compound	case	method	remark	result
solid Sn(C10H22Se2)Cl4 (C10H22Se2 has SMILES CCCC[Se]CC[Se]CCCC)	molecular crystal, space group C2/c, 2 formula units per primitive cell	rev-vdW-DF2	this method missed its lab check on differences between like compounds; melting and decomposition are ignored; this method overstates metal-organics' vapor pressures, on average over tenfold; this functional's sublimation energies depend on the pseudopotentials	log10 of the vapor pressure in Pa at 25 °C -13.2; log10 of the vapor pressure in Pa at 250 °C 0.4; log10 of the vapor pressure in Pa at 300 °C 1.9; log10 of the vapor pressure in Pa at 350 °C 3.2; T_sub(P_vap = 1 Torr) 581 K
solid TiBr4	molecular crystal, space group Pa-3, 8 formula units per primitive cell	r2SCAN-D4//rev-vdW-DF2	the same calculation in rev-vdW-DF2 missed its lab check on differences between like compounds; melting and decomposition are ignored	log10 of the vapor pressure in Pa at -50 °C 1.6; log10 of the vapor pressure in Pa at 0 °C 3.8; log10 of the vapor pressure in Pa at 25 °C 4.6; log10 of the vapor pressure in Pa at 50 °C 5.3; T_sub(P_vap = 1 Torr) 233 K
solid Ta2(OiPr)8(OMe)2	molecular crystal, space group P-1, 1 formula unit per primitive cell	r2SCAN+rVV10//rev-vdW-DF2	the same calculation in rev-vdW-DF2 missed its lab check on differences between like compounds; melting and decomposition are ignored; a very soft mode may overstate the entropy and pressure	log10 of the vapor pressure in Pa at 25 °C -6.6; log10 of the vapor pressure in Pa at 100 °C -1.2; log10 of the vapor pressure in Pa at 150 °C 1.4; log10 of the vapor pressure in Pa at 200 °C 3.4; T_sub(P_vap = 1 Torr) 441 K
solid Zr(C7H7)(C5H4Me) (C7H7 has SMILES C1=CC=C[CH-]C=C1)	molecular solid crystallizing in P21/c, primitive cell containing 4 formula units	r2SCAN+rVV10//rev-vdW-DF2	the same calculation in rev-vdW-DF2 missed its lab check on differences between like compounds; melting and decomposition are ignored; a very soft mode may overstate the entropy and pressure	log10 of the vapor pressure in Pa at 25 °C -2.7; log10 of the vapor pressure in Pa at 75 °C -0.1; log10 of the vapor pressure in Pa at 125 °C 1.9; log10 of the vapor pressure in Pa at 175 °C 3.4; T_sub(P_vap = 1 Torr) 404 K
solid Si3O3Cl6 (SMILES Cl[Si]1(Cl)O[Si](Cl)(Cl)O[Si](Cl)(Cl)O1)	molecular crystal, space group P-1, 2 formula units per primitive cell	r2SCAN+rVV10//rev-vdW-DF2	the same calculation in rev-vdW-DF2 missed its lab check on differences between like compounds; melting and decomposition are ignored	log10 of the vapor pressure in Pa at -25 °C -0.8; log10 of the vapor pressure in Pa at 25 °C 1.9; log10 of the vapor pressure in Pa at 75 °C 3.9; T_sub(P_vap = 1 Torr) 302 K
solid Ga(C9H11F6N2O)(Me)2 (C9H11F6N2O has SMILES CN(C)CCN=C(C=C([O-])C(F)(F)F)C(F)(F)F)	hypothetical P21/c molecular crystal with the packing of its In counterpart, primitive cell with Z = 4, disorder represented by an ordered model	r2SCAN-D4//rev-vdW-DF2	the same calculation in rev-vdW-DF2 missed its lab check on differences between like compounds; melting and decomposition are ignored; this method overstates metal-organics' vapor pressures, on average over tenfold	log10 of the vapor pressure in Pa at 25 °C 0.3; log10 of the vapor pressure in Pa at 75 °C 2.7; log10 of the vapor pressure in Pa at 125 °C 4.4; T_sub(P_vap = 1 Torr) 336 K
solid Zr(C13H14)Br2 (C13H14 has SMILES CC(C)(c1ccc[cH-]1)c1ccc[cH-]1)	molecular solid crystallizing in P21/m, primitive cell containing 2 formula units	r2SCAN+rVV10//rev-vdW-DF2	the same calculation in rev-vdW-DF2 missed its lab check on differences between like compounds; melting and decomposition are ignored	log10 of the vapor pressure in Pa at 25 °C -6.2; log10 of the vapor pressure in Pa at 150 °C 0.1; log10 of the vapor pressure in Pa at 200 °C 1.7; log10 of the vapor pressure in Pa at 250 °C 3.0; T_sub(P_vap = 1 Torr) 488 K
solid Cu(thd)2	molecular solid crystallizing in P21/c, primitive cell containing 2 formula units	PBE0-D4//rev-vdW-DF2	the same calculation in rev-vdW-DF2 missed its lab check on differences between like compounds; melting and decomposition are ignored; this method overstates metal-organics' vapor pressures, on average over tenfold; a very soft mode may overstate the entropy and pressure	log10 of the vapor pressure in Pa at 25 °C -2.4; log10 of the vapor pressure in Pa at 125 °C 3.1; log10 of the vapor pressure in Pa at 175 °C 4.8; log10 of the vapor pressure in Pa at 225 °C 6.3; T_sub(P_vap = 1 Torr) 376 K
solid Al(C2H6Se)Cl3 (C2H6Se has SMILES C[Se]C)	molecular crystal, space group Pbcm, 4 formula units per primitive cell	r2SCAN+rVV10//rev-vdW-DF2	the same calculation in rev-vdW-DF2 missed its lab check on differences between like compounds; melting and decomposition are ignored	log10 of the vapor pressure in Pa at 25 °C -0.2; log10 of the vapor pressure in Pa at 75 °C 2.1; log10 of the vapor pressure in Pa at 125 °C 3.8; T_sub(P_vap = 1 Torr) 349 K
crystalline MoOF₄	crystallizing as chains in P21/c, with Z = 8 for the primitive cell	rev-vdW-DF2	this method missed its lab check on differences between like compounds; melting and decomposition are ignored; this functional's sublimation energies depend on the pseudopotentials	log10 of the vapor pressure in Pa at -75 °C -0.4; log10 of the vapor pressure in Pa at -25 °C 2.6; log10 of the vapor pressure in Pa at 25 °C 4.6; T_sub(P_vap = 1 Torr) 238 K
solid Co(C14H24N2)(C5H5) (C14H24N2 has SMILES C(C=NC1CCCCC1)=NC1CCCCC1)	molecular solid crystallizing in P1̄, primitive cell containing 2 formula units	PBE0-D4//rev-vdW-DF2	the same calculation in rev-vdW-DF2 missed its lab check on differences between like compounds; melting and decomposition are ignored; this method overstates metal-organics' vapor pressures, on average over tenfold	log10 of the vapor pressure in Pa at 25 °C -2.6; log10 of the vapor pressure in Pa at 150 °C 3.3; log10 of the vapor pressure in Pa at 200 °C 4.7; log10 of the vapor pressure in Pa at 250 °C 5.9; T_sub(P_vap = 1 Torr) 391 K
solid C3H12BN (SMILES [BH3-][N+](C)(C)C)	molecular solid, space group: R3m, formula units per primitive cell: 1	rev-vdW-DF2	this method missed its lab check on differences between like compounds; melting and decomposition are ignored; this functional's sublimation energies depend on the pseudopotentials	log10 of the vapor pressure in Pa at 0 °C 0.5; log10 of the vapor pressure in Pa at 25 °C 1.6; log10 of the vapor pressure in Pa at 50 °C 2.5; log10 of the vapor pressure in Pa at 100 °C 4.0; T_sub(P_vap = 1 Torr) 313 K